Calculated properties

| Compound | Symmetry | System | Functional | Remark | Result |
|---|---|---|---|---|---|
| amorphous ternary oxide containing indium and zinc in a mole ratio of 1 to 1 | - | In atom (bonded to 5 O; 3.09 Å from the defect) at interstitial H (charge -1; as H on metal; nearest metals In at 1.8 Å, Zn at 2.6 Å, In at 3.1 Å, Zn at 3.1 Å and Zn at 3.1 Å) | LAK on r²SCAN geometries | such values missed their lab check, which had only other elements; a learned potential made the glass; usually not the lowest form at this charge | quadrupole coupling C_Q of ¹¹⁵In 213 MHz |
| amorphous oxide with a metal composition of In:Ga:Zn = 2:1:2 | - | H atom (neighbours Zn at 1.64 Å (which has 3 O), Zn at 1.80 Å (3 O); nearest O at 2.85 and 2.92 Å) at an O vacancy holding one H (charge 0; as H on metal; the missing O was bonded to 1 In and 3 Zn; nearest metals Zn at 1.8 Å, Zn at 2.3 Å, Zn at 2.3 Å, In at 3.1 Å and Zn at 3.6 Å) | r²SCAN | not checked against measurements; a learned potential made the glass; this form is never the stable one in HSE06 | isotropic ¹H hyperfine coupling 72.6 MHz; principal ¹H hyperfine value (smallest in size) 69.3 MHz; principal ¹H hyperfine value (middle in size) 70.3 MHz; principal ¹H hyperfine value (largest in size) 78.3 MHz |
| α-cristobalite SiO2(101) surface with 4.9 single silanol groups per nm² | - | band of the rock of CH2 bonded to two C (mixed with the rock of CH3 bonded to C; one mode per cell) at the reacting site before the step O-Ru(EtCp)* + N2H4 → O-Ru(NHNH2)* + EtCpH (earlier: Ru(EtCp)(dmpd) binds at O-H and loses dmpd as Hdmpd; dmpd = 2,4-dimethylpentadienyl), 1.6 nm² cell | r²SCAN+rVV10 | - | share of the named motion in the band 48 % |
| near-interface F-decorated C_Si defect in the polar-face SiO2/4H-SiC stack | - | 3.2 Å into the 4H-SiC from interface 1, the Si face, (0001), of 4H-SiC against SiO2 | HSE06 | one site in one model; includes a wider rearrangement of the stack; its depth differs with its charge; this method missed its lab check | transition level above valence band of 4H-SiC (+3/+1) 0.46 eV |
| single Os adatom at a B-type step on Os(0001) | - | - | r²SCAN+rVV10 | this method missed its lab check on metal adatoms | adsorption energy at the step's foot, from the free atom (negative if bound) -7.222 eV |
| the reaction Pt(CH2CHCH2)2* → Pt(CH2CHCH2)(CH2CHCH)* + H* on Si-terminated PtSi(011) (axes b < a < c) precovered with 3.8 CH2CHCH2 per nm² | - | 1.58 nm² cell | harmonic transition-state theory on optB88-vdW//rev-vdW-DF2 | the same calculation in rev-vdW-DF2 missed its lab check on clean surfaces' barriers; the layer rearranges into a higher form than its reference, and a lower one may exist; may be too fast, as any rise to the separated fragments isn't counted | log10 of the forward rate constant in s⁻¹ (200 °C) -3.8; log10 of the forward rate constant in s⁻¹ (300 °C) -0.8; log10 of the forward rate constant in s⁻¹ (400 °C) 1.3 |
| W_Si near the SiO2/Si3N4 interface | - | 1.2 Å into the amorphous SiO2 from interface 2, at a site bonded to 1 N + 3 O | r²SCAN | one site in one model; shallow levels aren't counted; includes a wider rearrangement of the stack | stable charge with the Fermi level at the VBM of amorphous Si3N4 1 e; stable charge with the Fermi level at the CBM of amorphous Si3N4 -2 e |
| amorphous ternary oxide containing indium and zinc in a mole ratio of 2 to 1 | - | In atom (bonded to 5 O; 2.57 Å from the defect) at an O vacancy holding one H (charge +1; as H on metal; the missing O was bonded to 2 In and 1 Zn; nearest metals Zn at 1.8 Å, In at 2.1 Å, In at 2.6 Å, In at 3.7 Å and Zn at 3.8 Å) | LAK on r²SCAN geometries | such values missed their lab check, which had only other elements; a learned potential made the glass; includes a lasting rearrangement of the glass | quadrupole coupling C_Q of ¹¹⁵In 278 MHz |
| acid ionization [Mn(SO4)(H2O)5](aq) ⇌ H⁺(aq) + [Mn(SO4)(OH)(H2O)4]⁻(aq) | - | ligand, in any protonation state: sulfate | PBE0-D3(BJ)/SMD//B3LYP-D4 with 12 explicit outer waters | the same calculation in ωB97M-V/SMD missed its lab check; the method's mean absolute error on like measurements is 2.2 log units | pKa at 25 °C 10.7 |
| Al2O3 on As-terminated In0.5Ga0.5As(001) | - | Al atom (bonded to 1 F at 1.78 Å and 4 O at 1.79 to 2.04 Å; bonded to the added F; 2.8 Å into the amorphous Al2O3 from the interface) at a regular As-As bond with added F (charge -1; 0.2 Å into the In0.5Ga0.5As from the interface) in a stack | HSE06 | one small model of the interface; the alloy is an ordered stand-in; the passivant doesn't stay bonded at the defect | intrinsic-atomic-orbital (IAO) charge of Al (ground state) 1.38 e |
| crystalline MgF2 | P42/mnm | etch reaction MgF2(s) + H(Me2amd)(g) → MgF(Me2amd)(g) + HF(g) (Me2amd = N,N'-dimethylacetamidinate) | rev-vdW-DF2//r²SCAN+rVV10 | only r2SCAN+rVV10 has a lab check's verdict | overall reaction energy per atom removed 3.80 eV |
| tantalum trialuminide (TaAl3) | I4/mmm | D022 structure, under a constant hydrostatic tension of 2 GPa, in tension along [001], other stresses relaxed, stress and strain counted from the hydrostatic state | r²SCAN | not checked against measurements; approximate; only a few wavevectors were tested | true stress at the first instability (by a soft phonon) 27.3 GPa; engineering tensile strain at the first instability 14.9 % |